Crystal; Symmetry; Case; Functional; Remark; Result
alpha-quartz SiO2; P3221; Mg on Si's site next to N on O's site; DFT-HSE06; "Mg_Si–N_O can rearrange into a lower defect; the host may rearrange around Mg_Si(0)"; "Eb for Mg_Si^0 + N_O^+ → (Mg_Si–N_O)^+ (energy released on pairing) 3.86 eV; Eb for Mg_Si^0 + N_O^0 → (Mg_Si–N_O)^0 (energy released on pairing) 2.82 eV"
monoclinic HfO2; P21/c; Mg on the Hf site adjacent to Si on the Hf site; DFT-HSE06; -; Eb for Fermi level in the middle of the gap (energy released on pairing) 0.60 eV
wurtzite GaN; P63mc; S on the N site adjacent to H at an interstitial site; DFT-HSE06; -; "Eb for S_N^+ + H_i^+ → (S_N–H_i)^2+ (energy released on pairing) -0.50 eV; Eb for S_N^+ + H_i^- → (S_N–H_i)^0 (energy released on pairing) 0.81 eV"
Cu2O; Pn-3m; vacancy of Cu next to a vacancy of Cu; DFT-HSE06; the host may rearrange around v_Cu(0); Eb for Vac_Cu^0 + Vac_Cu^0 → (Vac_Cu–Vac_Cu)^0 (energy released on pairing) 0.19 eV
Si-I; -; lattice vacancy adjacent to Li at an interstitial site; DFT-HSE06; the atom fills the vacancy; "Eb for Fermi level in the middle of the gap (energy released on pairing) 0.91 eV; Eb for neutral pair from neutral constituents (energy released on pairing) 1.49 eV"
hexagonal La2O3; -; Si on the La site adjacent to a La vacancy defect; DFT-HSE06; Si_La–v_La can rearrange into a lower defect; Eb for Fermi level in the middle of the gap (energy released on pairing) 0.71 eV
baddeleyite (ZrO2); -; Sr on the Zr site adjacent to H at an interstitial site; DFT-HSE06; -; "Eb for Fermi level in the middle of the gap (energy released on pairing) 0.68 eV; Eb for Fermi level at the conduction band minimum (energy released on pairing) -0.07 eV"
beta-Ga2O3; -; Li on the Ga site adjacent to Li on the Ga site; DFT-r2SCAN; the host may rearrange around Li_Ga–Li_Ga(+2); Eb for Li_Ga^+ + Li_Ga^+ → (Li_Ga–Li_Ga)^2+ (energy released on pairing) 0.96 eV
4H-SiC; -; N on the C site adjacent to Ti on the Si site; DFT-r2SCAN; -; "Eb for N_C^+ + Ti_Si^0 → (N_C–Ti_Si)^+ (energy released on pairing) 0.53 eV; Eb for N_C^+ + Ti_Si^- → (N_C–Ti_Si)^0 (energy released on pairing) 1.30 eV"
diamond-cubic Ge; Fd-3m; Bi on Ge's site next to interstitial H; DFT-HSE06; -; Eb for Bi_Ge^+ + H_i^- → (Bi_Ge–H_i)^0 (energy released on pairing) 1.10 eV
zinc-blende GaAs; -; Si on the Ga site adjacent to a Ga vacancy defect; DFT-HSE06; v_Ga can rearrange into a lower defect; "Eb for Fermi level at the valence band maximum (energy released on pairing) 0.20 eV; Eb for Fermi level in the middle of the gap (energy released on pairing) 0.88 eV; Eb for Fermi level at the conduction band minimum (energy released on pairing) 0.90 eV; Eb for neutral pair from neutral constituents (energy released on pairing) 1.55 eV"
alpha-Al2O3; R-3c; Si on the Al site adjacent to Zn on the Al site; DFT-HSE06; "some electrons of Si_Al–Zn_Al(-4) may be the host's own; Si_Al–Zn_Al(-4) may not be converged; some electrons of Si_Al(-3) may be the host's own"; Eb for Si_Al^3- + Zn_Al^- → (Si_Al–Zn_Al)^4- (energy released on pairing) -0.61 eV
HfZrO4; Pc; Sr on the Hf site adjacent to Y on the Zr site, alloy in an ordered configuration; DFT-HSE06; -; "Eb for Fermi level in the middle of the gap (energy released on pairing) -0.25 eV; Eb for Fermi level at the conduction band minimum (energy released on pairing) -0.25 eV"
wurtzite AlN; P63mc; Sc on the Al site adjacent to Si on the Al site; PBE0; -; "Eb for Sc_Al^0 + Si_Al^+ → (Sc_Al–Si_Al)^+ (energy released on pairing) 0.09 eV; Eb for Sc_Al^0 + Si_Al^- → (Sc_Al–Si_Al)^- (energy released on pairing) 0.73 eV"
InGaZnO4; P2/m; W on the In site adjacent to an In vacancy defect, alloy in an ordered configuration; DFT-HSE06; W_In(+3) may not be converged; Eb for Fermi level in the middle of the gap (energy released on pairing) 3.73 eV
bixbyite In2O3; Ia-3; Ga on the In site adjacent to F at an interstitial site; DFT-HSE06; "Ga_In–F_i(+1) can rearrange into a lower defect; Ga_In–F_i(+1) is lower with its parts further apart; Ga_In–F_i can rearrange into a lower defect; F_i(+1) can rearrange into a lower defect; F_i can rearrange into a lower defect"; Eb for Ga_In^0 + F_i^+ → (Ga_In–F_i)^+ (energy released on pairing) 0.39 eV
cubic CaF2; -; La on the Ca site adjacent to H at an interstitial site; PBE0; "the host may rearrange around La_Ca–H_i(-2); the host may rearrange around La_Ca(-1)"; Eb for La_Ca^- + H_i^- → (La_Ca–H_i)^2- (energy released on pairing) 0.10 eV